Within HSE06, a single Se atom adsorbed on a suspended 2H-MoS2 monolayer (remark: such sites, shapes and spins missed their lab check) is found to have a height of the Se atom above the sheet's outer atomic plane (charge 0) of 2.06 Å and a Bader charge of the Se atom (charge 0) of -0.05 e. Within HSE06, an adatom of Se on free-standing monolayer 2H-WS2 (remark: such sites, shapes and spins missed their lab check) is found to have a height of the Se atom above the sheet's outer atomic plane (charge 0) of 2.06 Å, a Bader charge of the Se atom (charge 0) of -0.08 e, a net spin moment (charge -1) of 1 μB, a distance from the Se atom to its nearest neighbour, S (charge -1) of 2.17 Å, a height of the Se atom above the sheet's outer atomic plane (charge -1) of 2.22 Å and a Bader charge of the Se atom (charge -1) of -0.29 e.